Relaxed structures from a DFT study of atomic H adsorbed on Al/Co-terminated CoAl(110) precovered with 3.3 N(CH3)2 per nm²

They can include metastable forms and reference structures, such as a clean host or a free molecule. Learned potentials proposed many of the starting structures, and made any amorphous part.

A slab (Al32C6Co32H19N3), relaxed in rev-vdW-DF2 with the first 32 atoms held:
92
Lattice="9.8332 0 0 -3.2777 9.2708 0 0 0 22.5" pbc="T T F"
Al 0 0 6
Co 2.458 0 6
Al 4.917 0 6
Co 7.375 0 6
Co -0.819 2.318 6
Al 1.639 2.318 6
Co 4.097 2.318 6
Al 6.555 2.318 6
Al -1.639 4.635 6
Co 0.819 4.635 6
Al 3.278 4.635 6
Co 5.736 4.635 6
Co -2.458 6.953 6
Al 0 6.953 6
Co 2.458 6.953 6
Al 4.917 6.953 6
Co 0.819 1.159 8.007
Al 3.278 1.159 8.007
Co 5.736 1.159 8.007
Al 8.194 1.159 8.007
Al 0 3.477 8.007
Co 2.458 3.477 8.007
Al 4.917 3.477 8.007
Co 7.375 3.477 8.007
Co -0.819 5.794 8.007
Al 1.639 5.794 8.007
Co 4.097 5.794 8.007
Al 6.555 5.794 8.007
Al -1.639 8.112 8.007
Co 0.819 8.112 8.007
Al 3.278 8.112 8.007
Co 5.736 8.112 8.007
Co 2.472 0.005 10.011
Al 4.916 0.002 10.016
Co 7.381 0.008 9.989
Co -0.814 2.328 10.028
Al 1.639 2.319 10.028
Co 4.086 2.303 10.011
Al 6.578 2.337 10.029
Co 0.822 4.621 10.018
Al 3.279 4.622 10.031
Co 5.751 4.646 10.018
Al 8.198 4.621 10.032
Co 7.37 6.915 9.998
Al 0.016 6.967 10.01
Co 2.458 6.963 9.971
Al 4.922 6.954 9.982
Al 6.55 9.252 9.999
Co 0.837 1.072 11.901
Co 5.807 1.149 11.918
Co -0.738 5.792 11.904
Co 4.15 5.846 11.925
Co 2.485 3.364 12.036
Al 4.896 3.459 11.995
Al 1.705 5.826 11.993
Co 5.723 8.043 11.963
Al -1.658 8.057 11.986
Co 0.932 8.135 12.026
Al 3.319 8.107 12.024
Al 8.236 1.145 12.103
Co 7.483 3.488 12.055
Al 3.276 1.095 12.202
Al 0.064 3.484 12.213
Al 6.558 5.757 12.202
H 5.028 6.876 12.972
N 1.323 3.404 13.748
N 7.072 4.649 13.731
N 0.567 9.229 13.733
H 5.673 1.144 13.78
H -0.845 5.662 13.794
H 0.932 1.282 13.857
H 5.173 3.86 14.31
H 1.565 5.455 14.315
C 5.026 0.484 14.428
H -1.253 8.31 14.362
C 1.237 2.147 14.502
C -1.597 5.156 14.462
C 6.151 4.127 14.746
C 1.682 4.437 14.728
C -0.247 8.55 14.746
H 2.397 8.953 14.828
H 2.205 1.887 14.967
H -1.061 4.346 14.988
H 2.734 4.333 15.049
H 0.227 7.605 15.071
H 6.567 3.225 15.235
H -1.904 5.922 15.204
H 4.721 1.144 15.268
H 0.468 2.217 15.299
H 5.957 4.892 15.524
H 1.036 4.368 15.626
H -0.377 9.191 15.641

A slab (Al32C6Co32H19N3), relaxed in rev-vdW-DF2 with the first 32 atoms held:
92
Lattice="9.8332 0 0 -3.2777 9.2708 0 0 0 22.5" pbc="T T F"
Al 0 0 6
Co 2.458 0 6
Al 4.917 0 6
Co 7.375 0 6
Co -0.819 2.318 6
Al 1.639 2.318 6
Co 4.097 2.318 6
Al 6.555 2.318 6
Al -1.639 4.635 6
Co 0.819 4.635 6
Al 3.278 4.635 6
Co 5.736 4.635 6
Co -2.458 6.953 6
Al 0 6.953 6
Co 2.458 6.953 6
Al 4.917 6.953 6
Co 0.819 1.159 8.007
Al 3.278 1.159 8.007
Co 5.736 1.159 8.007
Al 8.194 1.159 8.007
Al 0 3.477 8.007
Co 2.458 3.477 8.007
Al 4.917 3.477 8.007
Co 7.375 3.477 8.007
Co -0.819 5.794 8.007
Al 1.639 5.794 8.007
Co 4.097 5.794 8.007
Al 6.555 5.794 8.007
Al -1.639 8.112 8.007
Co 0.819 8.112 8.007
Al 3.278 8.112 8.007
Co 5.736 8.112 8.007
Al 0.01 0.006 10.024
Al 4.932 0.009 9.961
Co 7.407 0.017 9.998
Al 1.624 2.293 10.034
Co 4.087 2.307 9.998
Al 6.554 2.311 10.008
Co 9.008 2.304 10.018
Al -1.624 4.646 10.01
Al 3.28 4.63 10.014
Co 5.722 4.63 9.97
Co 0.831 4.654 10.018
Co 2.461 6.935 10.008
Al 4.918 6.932 10.01
Co -2.439 6.963 10.024
Co -0.831 9.262 10.027
Al 0.001 6.955 10.054
Co 2.509 3.428 11.927
Co 7.391 3.475 11.899
Co 5.795 8.061 11.907
Co 0.955 8.195 11.895
Co 5.733 1.086 11.956
Al 0.032 3.486 11.999
Co 4.107 5.655 12.025
Al 6.53 5.744 11.975
Al 3.377 8.1 11.964
Co 0.805 1.031 12.053
Al 3.23 1.144 12.09
Al 4.987 3.387 12.063
Co -0.739 5.775 12.056
Al 1.67 5.849 12.197
Al 8.15 1.219 12.253
Al -1.576 8.036 12.269
H 4.764 0.16 12.95
N 9.43 1.046 13.733
N 2.94 5.657 13.717
H 2.427 3.532 13.759
N -1.208 6.792 13.802
H 5.774 8.178 13.776
H 0.701 7.69 14.099
H 6.668 6.006 14.225
H -0.237 3.088 14.332
H 3.196 7.679 14.349
C 2.826 4.368 14.409
C 6.052 9.042 14.447
C 7.662 6.129 14.691
C 3.289 6.651 14.738
C -0.072 7.146 14.669
C -0.169 2.071 14.757
H 3.792 4.023 14.823
H -2.83 8.774 14.94
H 8.014 5.123 14.982
H 0.391 6.24 15.108
H 4.328 6.513 15.09
H 0.831 1.954 15.214
H 2.088 4.434 15.236
H 5.25 9.083 15.213
H -0.409 7.796 15.502
H 8.898 2.003 15.555
H 2.616 6.567 15.613
H -2.325 6.723 15.615

A slab (Al32C6Co32H19N3), relaxed in rev-vdW-DF2 with the first 32 atoms held:
92
Lattice="9.8332 0 0 -3.2777 9.2708 0 0 0 22.5" pbc="T T F"
Al 0 0 6
Co 2.458 0 6
Al 4.917 0 6
Co 7.375 0 6
Co -0.819 2.318 6
Al 1.639 2.318 6
Co 4.097 2.318 6
Al 6.555 2.318 6
Al -1.639 4.635 6
Co 0.819 4.635 6
Al 3.278 4.635 6
Co 5.736 4.635 6
Co -2.458 6.953 6
Al 0 6.953 6
Co 2.458 6.953 6
Al 4.917 6.953 6
Co 0.819 1.159 8.007
Al 3.278 1.159 8.007
Co 5.736 1.159 8.007
Al 8.194 1.159 8.007
Al 0 3.477 8.007
Co 2.458 3.477 8.007
Al 4.917 3.477 8.007
Co 7.375 3.477 8.007
Co -0.819 5.794 8.007
Al 1.639 5.794 8.007
Co 4.097 5.794 8.007
Al 6.555 5.794 8.007
Al -1.639 8.112 8.007
Co 0.819 8.112 8.007
Al 3.278 8.112 8.007
Co 5.736 8.112 8.007
Al 4.916 0.004 9.981
Co 7.381 0.03 10.004
Al 9.83 -0.001 9.986
Al 1.639 2.32 10.031
Co 4.1 2.334 10.013
Al 6.563 2.329 10.03
Co 9.005 2.311 10.025
Co 0.81 4.629 9.99
Al 3.278 4.629 10.016
Co 5.733 4.617 10.02
Al -0.011 6.942 10.018
Co -2.446 6.96 10.023
Co 2.463 6.964 9.976
Al 4.928 6.969 9.995
Co -0.833 9.237 9.998
Al 8.186 4.633 10.078
Co 0.789 1.096 11.931
Co 5.654 1.171 11.905
Co 4.089 5.862 11.902
Co 0.884 8.105 11.912
Co 5.757 8.156 11.94
Al 3.221 1.133 11.967
Al 0.02 3.494 12.026
Co 2.447 3.571 12.04
Al 1.655 5.807 11.987
Al 6.533 5.776 12.021
Al 3.319 8.148 12.043
Co 7.265 3.435 12.072
Co -0.727 5.844 12.068
Al 8.213 1.164 12.183
Al 4.856 3.467 12.229
Al -1.669 8.101 12.203
H 6.545 9.259 12.968
H 5.706 1.236 13.741
N 7.657 2.227 13.725
N -1.071 7.028 13.735
H 0.86 8.07 13.738
N 3.579 3.568 13.76
H 4.005 5.686 13.854
H 3.346 1.523 14.332
C 6.49 1.682 14.423
H -0.304 3.042 14.356
H 6.89 6.235 14.382
C 0.124 7.54 14.413
C 3.644 4.839 14.494
C 3.22 2.539 14.743
C 8.577 2.679 14.776
C -1.973 6.556 14.793
H 2.657 5.135 14.902
H 0.694 6.735 14.917
H 5.97 2.461 15.011
H 6.784 0.856 15.103
H 2.165 2.636 15.056
H -0.152 8.304 15.17
H 4.367 4.769 15.334
H -1.531 5.702 15.337
H 8.128 3.5 15.364
H 8.818 1.844 15.464
H -2.176 7.37 15.518
H 3.859 2.618 15.645

A slab (Al32C6Co32H19N3), relaxed in rev-vdW-DF2 with the first 32 atoms held:
92
Lattice="9.8332 0 0 -3.2777 9.2708 0 0 0 22.5" pbc="T T F"
Al 0 0 6
Co 2.458 0 6
Al 4.917 0 6
Co 7.375 0 6
Co -0.819 2.318 6
Al 1.639 2.318 6
Co 4.097 2.318 6
Al 6.555 2.318 6
Al -1.639 4.635 6
Co 0.819 4.635 6
Al 3.278 4.635 6
Co 5.736 4.635 6
Co -2.458 6.953 6
Al 0 6.953 6
Co 2.458 6.953 6
Al 4.917 6.953 6
Co 0.819 1.159 8.007
Al 3.278 1.159 8.007
Co 5.736 1.159 8.007
Al 8.194 1.159 8.007
Al 0 3.477 8.007
Co 2.458 3.477 8.007
Al 4.917 3.477 8.007
Co 7.375 3.477 8.007
Co -0.819 5.794 8.007
Al 1.639 5.794 8.007
Co 4.097 5.794 8.007
Al 6.555 5.794 8.007
Al -1.639 8.112 8.007
Co 0.819 8.112 8.007
Al 3.278 8.112 8.007
Co 5.736 8.112 8.007
Al 0.024 0.018 10.022
Co 2.476 0.02 10.011
Co -0.807 2.329 10.022
Al 1.639 2.321 10.026
Co 4.1 2.299 10.009
Al 6.551 2.297 10.018
Al -1.635 4.642 10.028
Co 0.801 4.628 10.024
Al 3.284 4.637 9.982
Co 5.768 4.653 10.004
Al -0.016 6.928 10.031
Co 2.445 6.944 9.989
Al 4.912 6.937 9.996
Co 7.367 6.939 10.014
Al 1.647 9.266 10.017
Co 4.105 9.258 9.981
Co 7.406 3.425 11.914
Co 2.546 3.49 11.895
Co 4.09 5.758 11.916
Co 0.856 8.055 11.924
Co 5.713 8.095 11.922
Co 5.752 1.032 12.026
Al 8.181 1.105 12
Co 0.938 1.189 12.031
Al 4.967 3.499 11.987
Al 3.325 8.046 12.048
Al -1.63 8.149 11.987
Co -0.843 5.69 12.051
Al 1.625 5.754 12.099
Al 3.337 1.188 12.207
Al 0.017 3.423 12.22
Al 6.516 5.889 12.27
H 6.04 7.61 13.317
N 4.605 1.016 13.734
N 7.817 5.673 13.733
N 0.51 2.257 13.752
H 7.382 3.536 13.765
H 0.816 8.166 13.776
H 2.376 3.329 13.882
H 8.482 1.349 14.305
H 4.863 3.036 14.367
C 7.685 4.394 14.435
H -1.724 7.696 14.359
C 1.224 8.996 14.425
C 1.662 2.749 14.52
C -0.348 1.558 14.717
C 4.973 2.007 14.75
C -1.722 6.673 14.767
H 2.196 8.649 14.823
H -1.205 4.099 14.927
H 0.089 0.587 15.012
H 2.227 1.917 14.979
H 6.021 1.874 15.077
H 6.884 4.451 15.202
H -0.727 6.49 15.214
H 1.333 3.44 15.324
H 0.5 9.061 15.265
H 4.323 1.914 15.643
H -0.489 2.169 15.63
H 7.349 6.638 15.57

A slab (Al32C6Co32H19N3), relaxed in rev-vdW-DF2 with the first 32 atoms held:
92
Lattice="9.8332 0 0 -3.2777 9.2708 0 0 0 22.5" pbc="T T F"
Al 0 0 6
Co 2.458 0 6
Al 4.917 0 6
Co 7.375 0 6
Co -0.819 2.318 6
Al 1.639 2.318 6
Co 4.097 2.318 6
Al 6.555 2.318 6
Al -1.639 4.635 6
Co 0.819 4.635 6
Al 3.278 4.635 6
Co 5.736 4.635 6
Co -2.458 6.953 6
Al 0 6.953 6
Co 2.458 6.953 6
Al 4.917 6.953 6
Co 0.819 1.159 8.007
Al 3.278 1.159 8.007
Co 5.736 1.159 8.007
Al 8.194 1.159 8.007
Al 0 3.477 8.007
Co 2.458 3.477 8.007
Al 4.917 3.477 8.007
Co 7.375 3.477 8.007
Co -0.819 5.794 8.007
Al 1.639 5.794 8.007
Co 4.097 5.794 8.007
Al 6.555 5.794 8.007
Al -1.639 8.112 8.007
Co 0.819 8.112 8.007
Al 3.278 8.112 8.007
Co 5.736 8.112 8.007
Co 7.389 0.005 10.03
Al 1.649 2.322 9.983
Co 4.127 2.333 9.997
Al 6.562 2.324 10.026
Co 9.001 2.304 10.028
Co 0.816 4.629 9.993
Al 3.284 4.635 10.003
Co 5.736 4.622 10.015
Al 8.196 4.603 10.026
Al 0.006 6.947 10.014
Co -2.446 6.97 10.022
Co 2.451 6.952 9.975
Al 4.932 6.966 10.001
Co -0.821 9.251 10.009
Al 1.627 9.255 10.014
Al 6.549 9.264 10.038
Co 5.766 1.117 11.911
Co 0.907 1.168 11.89
Co 2.479 3.455 11.924
Co -0.756 5.735 11.927
Co 4.142 5.834 11.922
Al 3.329 1.181 11.987
Al 6.632 5.772 11.965
Co 0.823 7.976 12.026
Al 3.221 8.08 11.985
Al 0.006 3.438 12.1
Co 7.368 3.365 12.052
Al 1.724 5.723 12.07
Co 5.82 8.091 12.101
Al 8.216 1.1 12.226
Al -1.591 8.14 12.205
Al 4.878 3.552 12.252
H 5.175 6.707 12.883
N 6.165 3.378 13.73
N -0.324 7.958 13.73
H 5.77 1.239 13.779
H -0.844 5.836 13.76
N 5.411 9.242 13.785
H 0.733 1.011 13.914
H 6.405 5.414 14.339
H 3.543 8.338 14.318
H 3.217 0.703 14.373
C 6.034 2.108 14.448
C -0.429 6.663 14.411
C 0.011 0.449 14.555
C 6.423 4.396 14.757
H 0.542 6.31 14.806
C 4.53 8.574 14.751
C 0.047 8.943 14.751
H 6.972 1.839 14.964
H -2.717 8.881 15.021
H 4.972 7.623 15.103
H 1.096 8.806 15.074
H 5.216 2.163 15.196
H 7.413 4.238 15.225
H -1.154 6.723 15.251
H -0.313 1.147 15.356
H 5.647 4.355 15.547
H -0.601 8.846 15.644
H 4.357 9.218 15.635

A slab (Al32C6Co32H18N3), relaxed in rev-vdW-DF2 with the first 32 atoms held:
91
Lattice="9.8332 0 0 -3.2777 9.2708 0 0 0 22.5" pbc="T T F"
Al 0 0 6
Co 2.458 0 6
Al 4.917 0 6
Co 7.375 0 6
Co -0.819 2.318 6
Al 1.639 2.318 6
Co 4.097 2.318 6
Al 6.555 2.318 6
Al -1.639 4.635 6
Co 0.819 4.635 6
Al 3.278 4.635 6
Co 5.736 4.635 6
Co -2.458 6.953 6
Al 0 6.953 6
Co 2.458 6.953 6
Al 4.917 6.953 6
Co 0.819 1.159 8.007
Al 3.278 1.159 8.007
Co 5.736 1.159 8.007
Al 8.194 1.159 8.007
Al 0 3.477 8.007
Co 2.458 3.477 8.007
Al 4.917 3.477 8.007
Co 7.375 3.477 8.007
Co -0.819 5.794 8.007
Al 1.639 5.794 8.007
Co 4.097 5.794 8.007
Al 6.555 5.794 8.007
Al -1.639 8.112 8.007
Co 0.819 8.112 8.007
Al 3.278 8.112 8.007
Co 5.736 8.112 8.007
Co 2.477 0.004 10.01
Co 7.378 0.011 9.991
Co -0.814 2.334 10.026
Al 1.642 2.32 10.033
Co 4.09 2.298 10.015
Al 6.58 2.336 10.036
Co 0.816 4.62 10.019
Al 3.273 4.615 10.013
Co 5.75 4.642 10.018
Al 8.191 4.627 10.03
Co 7.371 6.918 9.998
Al 0.015 6.966 10.016
Co 2.455 6.965 9.969
Al 4.92 6.952 10
Al 1.646 9.268 10.017
Al 6.553 9.258 9.984
Co 0.835 1.066 11.887
Co 5.812 1.129 11.926
Co -0.754 5.779 11.909
Co 4.11 5.777 11.896
Co 5.765 8.099 11.925
Co 2.493 3.377 12.041
Al 4.91 3.444 12.002
Al 1.685 5.826 11.987
Al -1.643 8.052 11.991
Co 0.952 8.139 12.029
Al 8.236 1.164 12.104
Co 7.482 3.516 12.056
Al 3.372 8.068 12.062
Al 3.268 1.099 12.2
Al 0.072 3.474 12.223
Al 6.488 5.803 12.26
N 7.077 4.65 13.739
N 0.582 9.236 13.727
H 5.686 1.166 13.76
N 1.337 3.423 13.758
H -0.86 5.711 13.783
H 0.972 1.308 13.902
H 5.203 3.823 14.341
H 1.55 5.487 14.298
C 5.042 0.5 14.41
H -1.232 8.315 14.371
C 1.273 2.178 14.535
C -1.589 5.172 14.454
C 1.689 4.476 14.719
C -0.226 8.562 14.75
C 6.186 4.092 14.764
H 2.42 8.976 14.811
H 2.25 1.938 14.994
H -1.024 4.366 14.954
H 2.747 4.396 15.03
H 0.254 7.623 15.082
H 4.739 1.166 15.247
H 6.626 3.186 15.221
H -1.896 5.92 15.214
H 0.515 2.256 15.342
H 1.056 4.409 15.627
H 6 4.838 15.562
H -0.355 9.212 15.638
